CaPtGe2 (Immm) / r2SCAN / colour CIELAB (L*): 75 / colour CIELAB (a*): 0.00 / colour CIELAB (b*): 4 / colour CIELAB (C*): 4
FeNi3As2 (P-1) / r2SCAN / electrons per atom (filled shells, Fe 3d): 6.8 / band centre from the Fermi level (filled shells, Fe 3d): -2.88 eV / electrons per atom (filled shells, Ni 3d): 8.9 / band centre from the Fermi level (filled shells, Ni 3d): -2.05 eV / electrons per atom (filled shells, As 4s): 1.7 / band centre from the Fermi level (filled shells, As 4s): -12.38 eV
CoGa2 (I4/mmm) / r2SCAN / plasma frequency: 2.86 eV / rms Fermi velocity: 3.51 ×10⁵ m/s / resistivity times mean free path: 24.1 ×10⁻¹⁶ Ω m² / lowest plasma frequency: 2.21 eV / highest plasma frequency: 3.14 eV / resistivity times mean free path along best axis: 20.5 ×10⁻¹⁶ Ω m²
ScPd6Au2 (P42/mnm) / r2SCAN / states at the Fermi level per eV per atom of its element (Sc 3d): 0.22 / states at the Fermi level per eV per atom of its element (Pd 4d): 0.46 / states at the Fermi level per eV per atom of its element (Au 5d): 0.11
BaAlSn (P-6m2) / r2SCAN / wavelength (dip in reflectance): 480 nm / reflectance (dip in reflectance): 34 %
niobium ditelluride (R3m) / r2SCAN+rVV10 / states at the Fermi level: 0.41 per eV per atom
La2ZnInSe5 (Cmc21) / HSE06 / computed band gap with spin-orbit coupling: 0.00 eV
Sr2Ir3O8 (C2/m) / r2SCAN / mean Bader basin volume (Sr): 17.8 Å³ / mean Bader basin volume (Ir): 13.4 Å³ / mean Bader basin volume (O): 13.3 Å³